According to r2SCAN+rVV10, monoclinic TlGd₄Al₃Ta₂O₁₆ in Pc, no. 7 has a density of 8.17 g/cm³, an energy above competing phases of 29 meV/atom and a cohesive energy of 6.97 eV/atom.
At the r2SCAN+rVV10 level, cubic KSiTe in Fm-3, no. 202 shows a density of 3.22 g/cm³, an energy above competing phases of 92 meV/atom and a cohesive energy of 3.41 eV/atom.
At the r²SCAN level, TiNiRh2 in P42/mmc shows a density of 9.87 g/cm³, an energy above competing phases of 5 meV/atom, a cohesive energy of 5.66 eV/atom and a states at Fermi level of 0.72 per eV per atom.
According to r²SCAN, orthorhombic C2A (Ca₂Al₂O₅) in Ima2, no. 46 has a density of 3.50 g/cm³, an energy above competing phases of -2 meV/atom and a cohesive energy of 6.15 eV/atom. Experiment gives it a density of 3480 kg/m³ (orthorhombic, prepared at 2500 MPa, X-ray density).
At the r²SCAN level, rhombohedral Sc₄Ti₄N₇ in R3m, no. 160 shows a density of 4.72 g/cm³, an energy above competing phases of 50 meV/atom, a cohesive energy of 6.50 eV/atom and a states at Fermi level of 0.30 per eV per atom.
According to r2SCAN+rVV10, orthorhombic BaSc₄Ru₂Sn in Cmcm, no. 63 has a density of 5.63 g/cm³, an energy above competing phases of 8 meV/atom, a cohesive energy of 5.09 eV/atom and a states at Fermi level of 0.44 per eV per atom.
According to r²SCAN, monoclinic barium trititanate (BaTi₃O₇) in C2/c, no. 15 has a density of 4.85 g/cm³, an energy above competing phases of 27 meV/atom and a cohesive energy of 6.63 eV/atom. Measurements on BaTi3O7 (phase not stated) find a density of 4.7 g/cm³ (pycnometric).
At the r²SCAN level, Cu7Si2 in Cmcm shows a density of 7.96 g/cm³, an energy above competing phases of 41 meV/atom, a cohesive energy of 4.10 eV/atom and a states at Fermi level of 0.29 per eV per atom.
According to r²SCAN, orthorhombic LaTh₂Ru₃ in Pmmn, no. 59 has a density of 11.13 g/cm³, an energy above competing phases of 46 meV/atom, a cohesive energy of 6.18 eV/atom and a states at Fermi level of 0.64 per eV per atom.
According to r²SCAN, tetragonal KNaTiGeO₅ in P4/nmm, no. 129 has a density of 3.53 g/cm³, an energy above competing phases of 21 meV/atom and a cohesive energy of 5.15 eV/atom.
At the r2SCAN+U level, monoclinic Mn₈Sb₁₅O₂₉(AsO₄) in Pm, no. 6 shows a density of 5.17 g/cm³ and an energy above competing phases of 15 meV/atom.
According to r²SCAN, rhombohedral Mg₅Mn₂Fe₃H₂₀ in R3, no. 146 has a density of 3.13 g/cm³, an energy above competing phases of 48 meV/atom and a cohesive energy of 2.74 eV/atom.
According to r²SCAN, BaSc3HfGeN3 in Cmcm has a density of 6.01 g/cm³, an energy above competing phases of 89 meV/atom, a cohesive energy of 5.92 eV/atom and a states at Fermi level of 0.24 per eV per atom.
According to r²SCAN, monoclinic magnesium diarsenate (Mg₂As₂O₇) in P2₁/c, no. 14 has a density of 4.13 g/cm³ and a cohesive energy of 4.66 eV/atom. Experiment gives Mg2As2O7 (thortveitite type, C2/m) a density of 3.982 g/cm³ (directly measured density).
According to r2SCAN+rVV10, tetragonal Mg₂Be₆PoTe₇ in P-4m2, no. 115 has a density of 4.98 g/cm³, an energy above competing phases of 47 meV/atom and a cohesive energy of 3.45 eV/atom.
At the r²SCAN level, C49 zirconium disilicide shows a density of 4.87 g/cm³, a cohesive energy of 5.67 eV/atom and a states at Fermi level of 0.213 per eV per atom. As measured, ZrSi2 (Cmcm) has a density of 4.9 g/cm³ (C49, x-ray).
At the r²SCAN level, Na2GeTeO6 in R3 shows a density of 4.74 g/cm³, an energy above competing phases of -44 meV/atom and a cohesive energy of 4.22 eV/atom.
According to r²SCAN, monoclinic CaSbBO₅ in C2/c, no. 15 has a density of 4.85 g/cm³, an energy above competing phases of 105 meV/atom and a cohesive energy of 5.44 eV/atom.
According to revTPSS, orthorhombic AgHg₃ in Cmcm, no. 63 has a density of 14.02 g/cm³ and a states at Fermi level of 0.32 per eV per atom.
At the r²SCAN level, ZrRhIr2Au2 in C2/m shows a density of 16.71 g/cm³, an energy above competing phases of 53 meV/atom, a cohesive energy of 5.84 eV/atom and a states at Fermi level of 0.60 per eV per atom.
According to r²SCAN, tetragonal Co₃Rh₂Pd₄ in I4/mmm, no. 139 has a density of 10.99 g/cm³, an energy above competing phases of 19 meV/atom, a cohesive energy of 4.61 eV/atom and a states at Fermi level of 0.75 per eV per atom.
At the r2SCAN+U level, triclinic KMnW₂O₈ in P-1, no. 2 shows a density of 5.23 g/cm³ and an energy above competing phases of 23 meV/atom.
According to r²SCAN, orthorhombic BaY₄Ge₅ in Cmcm, no. 63 has a density of 5.46 g/cm³, an energy above competing phases of 26 meV/atom, a cohesive energy of 4.69 eV/atom and a states at Fermi level of 0.42 per eV per atom.
According to r²SCAN, monoclinic Ag₃TaO₄ in C2/c, no. 15 has a density of 8.49 g/cm³, an energy above competing phases of 40 meV/atom and a cohesive energy of 4.90 eV/atom.
According to r2SCAN+rVV10, Bi2Se3 in Pmma (no spin) has a density of 7.52 g/cm³, a cohesive energy of 3.02 eV/atom and a states at Fermi level of 0.036 per eV per atom. Experimentally, Bi2Se3 (R-3m) has a density of 7.27 g/cm³ (solid at its melting point) and a cohesive energy of 2.62 eV per atom (heats of formation).
At the PBEsol level, Sr2MgRuSi2 in P4/nmm shows a density of 4.25 g/cm³, an energy above competing phases of 15 meV/atom and a states at Fermi level of 0.27 per eV per atom.
According to r²SCAN, tetragonal Na₃Pd₁₃Si₂ in P4/mmm, no. 123 has a density of 8.89 g/cm³, an energy above competing phases of 99 meV/atom, a cohesive energy of 3.92 eV/atom and a states at Fermi level of 0.74 per eV per atom.
At the r²SCAN level, trigonal Ti₃Hg₂B₄ in P-3m1, no. 164 shows a density of 8.89 g/cm³, an energy above competing phases of 20 meV/atom, a cohesive energy of 5.17 eV/atom and a states at Fermi level of 0.21 per eV per atom.
According to r2SCAN+U, rhombohedral Ni₃Mn₃V₄O₁₆ in R32, no. 155 has a density of 4.53 g/cm³ and an energy above competing phases of 16 meV/atom.
At the r2SCAN+U+rVV10 level, Fe2O3 in C2/m shows a density of 4.82 g/cm³ and an energy above competing phases of 57 meV/atom. When Fe2O3 (hematite, R-3c) is measured, the density is 5.26 g/cm³ (specific gravity).
According to r²SCAN, monoclinic K₂Zn₃H₈ in Pc, no. 7 has a density of 2.48 g/cm³, an energy above competing phases of 25 meV/atom and a cohesive energy of 2.07 eV/atom.
At the r2SCAN+rVV10 level, tetragonal lead disulfide (PbS₂) in I4/mcm, no. 140 shows a density of 6.42 g/cm³, an energy above competing phases of 27 meV/atom and a cohesive energy of 3.51 eV/atom.